DFT results

Formula  Symmetry  Functional  Result
Al1 In2 Sr2  C2/m  r2SCAN  elastic tensor component C11 67.3 GPa; elastic tensor component C12 24.6 GPa; elastic tensor component C13 16.1 GPa; elastic tensor component C22 63.0 GPa; elastic tensor component C23 28.2 GPa; elastic tensor component C33 65.7 GPa
BaAg2InGe  Imm2  r2SCAN  elastic tensor component C11 91.1 GPa; elastic tensor component C12 19.1 GPa; elastic tensor component C13 46.3 GPa; elastic tensor component C22 98.6 GPa; elastic tensor component C23 41.0 GPa; elastic tensor component C33 84.4 GPa
Al1 In1 Y6  P4/mmm  r2SCAN  elastic tensor component C11 85.1 GPa; elastic tensor component C12 31.1 GPa; elastic tensor component C13 31.0 GPa; elastic tensor component C33 85.7 GPa; elastic tensor component C44 35.3 GPa; elastic tensor component C66 34.9 GPa
O8 Ti3 Zn2  C2/m  r2SCAN  elastic tensor component C11 207 GPa; elastic tensor component C12 113 GPa; elastic tensor component C13 115 GPa; elastic tensor component C22 340 GPa; elastic tensor component C23 110 GPa; elastic tensor component C33 258 GPa
Ca3 Ga3 Rh1  C2/m  r2SCAN  elastic tensor component C44 33.9 GPa; elastic tensor component C55 23.2 GPa; elastic tensor component C66 30.8 GPa; elastic tensor component C15 -4.0 GPa; elastic tensor component C25 4.0 GPa; elastic tensor component C35 -3.7 GPa
Y2WO6  P212121  r2SCAN  elastic tensor component C11 249 GPa; elastic tensor component C12 105 GPa; elastic tensor component C13 109 GPa; elastic tensor component C22 242 GPa; elastic tensor component C23 95.4 GPa; elastic tensor component C33 226 GPa
Al1 Cu2 In1 S3 Se1  P1  r2SCAN  elastic tensor component C44 42.1 GPa; elastic tensor component C55 42.9 GPa; elastic tensor component C66 41.2 GPa; elastic tensor component C14 0.1 GPa; elastic tensor component C15 -0.8 GPa; elastic tensor component C16 -0.6 GPa
Au1 Ru4 Ti5  P4/mmm  r2SCAN  elastic tensor component C11 382 GPa; elastic tensor component C12 110 GPa; elastic tensor component C13 149 GPa; elastic tensor component C33 287 GPa; elastic tensor component C44 84.6 GPa; elastic tensor component C66 76.0 GPa
Pd2 Pt2 W1  C2/m  r2SCAN  elastic tensor component C46 -11.4 GPa
As1 Ba6 P2  C2/m  r2SCAN+rVV10  elastic tensor component C46 4.3 GPa
Ni1 Pt2 Rh1  P4/mmm  r2SCAN  elastic tensor component C11 408 GPa; elastic tensor component C12 149 GPa; elastic tensor component C13 194 GPa; elastic tensor component C33 304 GPa; elastic tensor component C44 139 GPa; elastic tensor component C66 81.9 GPa
Cu1 Pt4 Se8  F4̄3m  r2SCAN  elastic tensor component C11 94.7 GPa; elastic tensor component C12 52.6 GPa; elastic tensor component C44 35.2 GPa